Simulation summary

Q: What does PBE give for Nb5C2N3 [R-3m] (+1% biaxial strain in the (10-10) plane, other dimensions held) (remark: doubtful)?
A: The mean density of states in a window of roughly ±0.2 eV centred on EF is 0.416 states/eV per atom.

Q: What does HSE06@PBE give for cubic perovskite HgCsF3?
A: The calculated minimum vertical band gap is 5.038 eV.

Q: What does LDA+U give for Si2CO2 [I-4m2]?
A: The electron effective mass m* is 0.56 m₀.

Task: estimate the HSE06@PBE result for AlAsO4 [I-4] (-1.6% biaxial strain in the (001) plane).
Answer: calculated Eg 6.37 eV

Task: estimate the GLLB-SC result for SnGe2S3 [Cm] (remark: doubtful).
Answer: electron effective mass m* 0.28 m₀

Task: estimate the r2SCAN result for Ti3C2Cr [P63/mmc].
Answer: magnetic moment 0.32 μB/atom

Q: What does PBEsol give for InCuLa4O8 [C2/m]?
A: The V/N is 14.7 A^3/atom.

Q: What does PBE0@PBE give for K2Ca2AsBi [P4mm] (on the lattice of K2Ca2AsSb)?
A: The calculated minimum vertical band gap is 2.243 eV.

Q: What does AM05 give for ordered Si1.5Ge0.5C [Cm] (+1.5% biaxial strain in the (001) plane)?
A: The mean density of states in a window of roughly ±0.4 eV centred on EF is 0.122 states/eV per atom.

Task: estimate the PBEsol result for Ni5PtMn2 [P4/mmm].
Answer: magnetic moment 1.18 μB/atom

Q: What does PBE+D3(BJ) give for ZrSnSe4 [P-3m1]?
A: The V/N is 25.0 A^3/atom.

Q: What does MACE-MPA-0 (machine-learned potential) give for ordered W0.5Mo0.5Se1.5Te0.5 [P3m1] (remark: doubtful: it includes the strain energy of another functional's geometry)?
A: The formation energy per atom is -0.46 eV per atom.

Task: estimate the PBE result for Na2BaS2 [P-3m1].
Answer: directionally averaged hole effective mass (harmonic mean) 0.959 m₀

Task: estimate the LDA result for an atomically thin sheet of SbI3.
Answer: calculated Eg 2.08 eV

Task: estimate the MACE-MPA-0 (machine-learned potential) result for Ga2Al3P5 [Imm2].
Answer: V/N 20.8 A^3/atom

Q: What does PBEsol give for NiAlLa2O6 [P4/mmm] (+1% biaxial strain in the (001) plane)?
A: The magnetic moment is 0.02 μB/atom.